| Crystal | Symmetry | Functional | n∞ | Electronic dielectric constant | Refractive index at 589 nm | Long-wavelength birefringence | 589 nm birefringence | νd |
|---|---|---|---|---|---|---|---|---|
| KBa2BiO5 (potassium barium bismuth oxide) | Immm | r2SCAN shifted to the HSE06 gap | 1.95 | 3.81 | 2.02 | 0.066 | 0.078 | 17 |